## Fe$_2$Ni$_7$ (P$\bar{3}$1m), $\mathrm{Co_{Ni}}$ center (next to 6 Fe and 6 Ni), sublattice concentration 1/21
PBEsol results
substitution energy E$_{sub}$: 0.08 eV

## IrN2 (P21/c), O substituting for N (site 2 of 2), 1 in 24
PBEsol results
substitution energy E$_{sub}$: -0.38 eV

## Pd$_2$CuAl$_4$ (P4/mmm), $\mathrm{Sn_{Al}}$ center, sublattice concentration 1/16
HSE06 results
remark: doubtful: it includes the strain energy of another functional's geometry
substitution energy E$_{sub}$: 0.88 eV

## Mg6IrBi2 (#157), Ag-for-Ir substitution (AgIr), 1-in-6 replacement
vdW-DF-C09 results
remark: doubtful: it includes the strain energy of another functional's geometry
substitution energy E$_{sub}$: 0.40 eV

## gamma-GaSe, $\mathrm{Ta_{Ga}}$ center (site 2 of 2), sublattice concentration 1/14
r²SCAN+D3(BJ) results
substitution energy E$_{sub}$: 2.60 eV

## TaMnPt$_2$ (P4/mmm), $\mathrm{Nb_{Ta}}$ center, sublattice concentration 1/8
r²SCAN+rVV10 results
substitution energy E$_{sub}$: 0.02 eV

## USb$_2$ (P4/nmm), $\mathrm{Bi_{Sb}}$ center (8-fold site), sublattice concentration 1/16
PBEsol results
substitution energy E$_{sub}$: 0.49 eV

## skutterudite IrAs$_3$, $\mathrm{Ru_{Ir}}$ center, sublattice concentration 1/8
LDA results
remark: doubtful: it includes the strain energy of another functional's geometry
substitution energy E$_{sub}$: 0.77 eV

## Cu$_2$CdSnSSe$_3$ (Cm), $\mathrm{I_{Se}}$ center (site 2 of 2), sublattice concentration 1/12
PBEsol results
substitution energy E$_{sub}$: 0.63 eV

## scheelite ZrGeO$_4$, $\mathrm{Ni_{Zr}}$ center, sublattice concentration 1/4
HSE06 results
substitution energy E$_{sub}$: 12.11 eV

## α-NiMoO$_4$, $\mathrm{Be_{Ni}}$ center (site 1 of 2), sublattice concentration 1/4
r2SCAN results
substitution energy E$_{sub}$: -2.53 eV

## Sr$_2$Au (I4/mcm), $\mathrm{Zn_{Au}}$ center, sublattice concentration 1/8
r²SCAN+SOC results
remark: doubtful: it includes the strain energy of another functional's geometry
substitution energy E$_{sub}$: 1.41 eV